Computed values

A freestanding [111]-oriented nanowire, 0.81 nm in diameter, of ruthenium aluminide in Pm-3m (20-atom Al10Ru10 repeat unit, axial transport at 300 K) was studied in PBEsol on rescaled r²SCAN geometries (remark: not checked against measurements; functionals differ widely on its moments), where its ballistic conductance equals 3.08 G₀, its ballistic conductance per cross-sectional area equals 0.467 ×10¹⁵ S/m², its ratio to the bulk's ballistic conductance per area equals 0.335 and its ratio to the bulk's conductivity (at the same constant relaxation time) equals 0.106.
OCHNCHO* + O* → OCHNCO* + OH* on Cu(111) was studied in harmonic transition-state theory on optB88-vdW//rev-vdW-DF2 (remark: the same calculation in rev-vdW-DF2 missed its lab check on barriers), where its log10 of the forward rate constant in s⁻¹ (200 °C, per site at unit coverages) equals -2.1, its log10 of the forward rate constant in s⁻¹ (300 °C, per site at unit coverages) equals 0.6, its log10 of the forward rate constant in s⁻¹ (400 °C, per site at unit coverages) equals 2.5 and its log10 of the backward rate constant in s⁻¹ (300 °C, per site at unit coverages) equals 3.2.
An O atom (bonded to 1 Ga and 2 Zn at 1.76 to 1.97 Å) in amorphous Ga-Zn oxide (Ga:Zn = 1:1) (defect-free, quenched sample 2) was studied in HSE06 on r²SCAN geometries (remark: such values missed their lab check; a learned potential made the glass), where its quadrupole coupling C_Q of ¹⁷O equals 4.54 MHz.
Within r²SCAN+rVV10, RuCp2 adsorbed on a free sheet of graphene (non-dissociative adsorption, θ = 0.77 nm⁻²) is found to have a deformation energy of the surface of 0.00 eV, a deformation energy of the adsorbate of 0.00 eV, an interaction energy of the deformed adsorbate and surface of -0.48 eV and a nonlocal dispersion term of the adsorption energy of -0.35 eV.